Simulation summary

| Compound | Theory | Result |
|---|---|---|
| Al in place of one Si atom 1.9 Å below the Co/Si-terminated CoSi2(110) surface | rev-vdW-DF2 | height of Al relative to the top atomic plane of the clean surface -1.87 angstrom; shift of Al from its lattice site 0.01 angstrom; minimum Al–Co interatomic distance 2.39 angstrom; minimum Al–Si interatomic distance 2.60 angstrom; Bader charge of the aluminum atom 1.99 e; largest host-lattice atomic displacement u_max 0.09 angstrom |
| Ni(100) (FM state) with Al on one Ni site 5.2 Å deep | rev-vdW-DF2 | height of Al relative to the top atomic plane of the clean surface -5.18 angstrom; shift of Al from its lattice site 0.02 angstrom; minimum Al–Ni interatomic distance 2.47 angstrom; Bader charge of the aluminum atom 1.93 e; change in the slab's magnetic moment -2.4 μB; largest host-lattice atomic displacement u_max 0.04 angstrom |